First-principles data

## tetragonal Ba122 (I4/mmm), (1 0 1)-oriented surface, 3.8 Å slab
CHGNet 0.3.0 (machine-learned potential) results
surface energy per unit area: 0.61 J m⁻²

## niobium monosulfide (P-6m2), (11-20)-oriented surface, 9.8 Å slab
PET-OMat-S (machine-learned potential) results
surface energy per unit area: 1.05 J m⁻²

## Ba2ZnO3 (C2/c), (001) surface, 12.4 Å film
rigid-ion Morse (force field) results
surface energy per unit area: 0.91 J m⁻²

## CGeSiSn (R3m), (11-20)-oriented surface, 5.6 Å slab
GGA-PBEsol results
surface energy per unit area: 1.23 J m⁻²

## HfMoP (P-62m), (10-10)-oriented surface, 12.0 Å slab
PET-MAD-S 1.6 (machine-learned potential) results
surface energy per unit area: 2.36 J m⁻²

## BaSeO3 (P21/m), (100) surface, 8.9 Å film
r²SCAN results
remark: doubtful: it includes the strain energy of another functional's geometry
surface energy per unit area: 0.58 J m⁻²

## copper chromium disulfide (R3m), (11-20)-oriented surface, 6.9 Å slab
r²SCAN results
remark: doubtful: it includes the strain energy of another functional's geometry
surface energy per unit area: 0.77 J m⁻²

## Sn2W (P6_222), (0001)-oriented surface, 5.0 Å slab
GGA-PBEsol results
surface energy per unit area: 1.17 J m⁻²